[DFT-r2SCAN] interstitial carbon near the interface between nitrided SiO2 and 4H-SiC(11-20), d = 0.9 Å into 4H-SiC (interface 2), q = +2: 1 C + 2 Si bonded, q = -2: 4 Si bonded (remark: one site in one model; a metastable level in HSE06; the defect moves or rebonds away from this site; not converged with the cell's size; the same calculation in HSE06 missed its lab check): trap energy E_T − E_V for the 0/-1 transition, with E_V of 4H-SiC = 1.98 eV, trap energy E_T − E_V for the -1/-2 transition, with E_V of 4H-SiC = 1.57 eV